Simulation summary

1. In2Ga3AsBi4 in Imm2: LDA D(E) averaged from about 0.2 eV below to about 0.2 eV above EF 0.121 states/eV per atom
2. Ga2PtRu in Fm-3m: HISS D(E) averaged from about 0.2 eV below to about 0.2 eV above EF 0.239 states/eV per atom
3. Ti4WCu3 in P4/mmm: AM05 D(E) averaged from about 0.2 eV below to about 0.2 eV above EF 1.372 states/eV per atom, spin polarization near the Fermi level 0.15 %, largest single-site spin moment (m_max) 0.186 μ_B
4. VWC in P31m: PBEsol D(E) averaged from about 0.2 eV below to about 0.2 eV above EF 0.537 states/eV per atom, polycrystalline shear modulus in the Voigt-Reuss-Hill approximation 161.8 GPa, VRH-averaged elastic modulus E 413.7 GPa, C11 519.6 GPa, C12 199.7 GPa, C13 217.9 GPa
5. TiHfTe4 in P2/m: HSE06+D3(BJ) D(E) averaged from about 0.2 eV below to about 0.2 eV above EF 0.234 states/eV per atom, polycrystalline shear modulus in the Voigt-Reuss-Hill approximation 32.48 GPa, VRH-averaged elastic modulus E 76.57 GPa, Poisson's ratio (Voigt–Reuss–Hill average) 0.179
6. Ga2SbS4 in I4/m, +1.6% biaxial strain in the (001) plane: mBEEF (remark: doubtful: a missing or small moment may come from starting with too little spin, or none) D(E) averaged from about 0.2 eV below to about 0.2 eV above EF 0.712 states/eV per atom
7. RbKCaO2 in I4mm: LDA D(E) averaged from about 0.2 eV below to about 0.2 eV above EF 0.987 states/eV per atom
8. InAs in I4/m: HSE06 (remark: doubtful) D(E) averaged from about 0.2 eV below to about 0.2 eV above EF 0.406 states/eV per atom
9. AlZr2 in P63/mmc, on the lattice of Ti2Al: HSE06 D(E) averaged from about 0.2 eV below to about 0.2 eV above EF 0.628 states/eV per atom
10. GaRu3Sc2 in Cmmm: r2SCAN D(E) averaged from about 0.2 eV below to about 0.2 eV above EF 0.832 states/eV per atom, intraband plasma frequency ωp (isotropic average) 5.172 eV, direction-averaged ρλ 9.292 10⁻¹⁶ Ω m²
11. PdBaGe2 in R-3m: AM05 D(E) averaged from about 0.2 eV below to about 0.2 eV above EF 0.354 states/eV per atom, average vF 5.644 10⁵ m/s
12. Y2GaAl in Fm-3m: HSE06 D(E) averaged from about 0.2 eV below to about 0.2 eV above EF 0.344 states/eV per atom, average vF 4.970 10⁵ m/s, polycrystalline shear modulus in the Voigt-Reuss-Hill approximation 38.22 GPa, VRH-averaged elastic modulus E 95.80 GPa, C11 87.58 GPa, C12 53.28 GPa